Formula; Space group; System; Theory; Remark; Result
Ir(cod)Cp adsorbed on Ir(100); -; cod: 1,5-cyclooctadiene; rev-vdW-DF2; this method missed its lab check on binding energies; "harmonic Gibbs free energy of adsorption at 10 Pa and 200 °C -0.44 eV; harmonic Gibbs free energy of adsorption at 10 Pa and 300 °C -0.17 eV; harmonic Gibbs free energy of adsorption at 10 Pa and 400 °C 0.11 eV"
zincblende gallium(III) arsenide; F-43m; complex formed by a Ga-on-As antisite and N substituting for As (GaAs–NAs), charge +1, spin 1/2, about C1 symmetry, nucleus: Ga with 3 As at 2.43 to 2.45 Å and 1 Ga at 2.56 Å, 2.56 Å from the atom with the most spin; hybrid DFT (HSE06); the isotropic part lacks core polarization; "A_iso(⁶⁹Ga) 218 MHz; b(⁶⁹Ga) (axial hf term, A∥ = a + 2b) 65.0 MHz"
bcc iron; Im-3m; substitutional Cd dopant (CdFe); DFT (PBEsol); the same calculation in RPBE missed its lab check; "relaxation volume 7.3 Å3; formation energy sensitivity to equibiaxial tensile strain in the (110) plane, ∂E_form/∂ε -127 meV/%; strain coefficient of the formation energy for uniaxial stress along [100], tension positive -31 meV/%"
gaseous GeH2(vinyl); -; name: dihydrido(vinyl)germanium; binary-encounter-Bethe (BEB) theory on G0W0 levels//ωB97X-D3(BJ); this method missed its lab check; σ_max (total electron-impact ionization) 9.95 Å²